DFT results

According to r2SCAN+rVV10, HfCl4 adsorbed on a full inhibitor layer of (dimethylamino)trimethylsilane (bound by SiMe3(NMe2) → SiC5H14N* + ½ H2; 0.9 per nm²) on clean NiSi(010) facet (space group No. 62 in the Pnma setting, shortest lattice vector b) (1.13 nm² cell) (remark: the slab has a lower form) has a closest approach of the molecule's Cl to any surface Ni atom of 2.33 Å, a closest approach of the molecule's Hf to any surface Si atom of 2.84 Å, a z-position of the precursor Hf relative to the top heavy atom of the undisturbed layer of -2.1 Å and a net Bader charge of the adsorbed molecule of -0.33 e.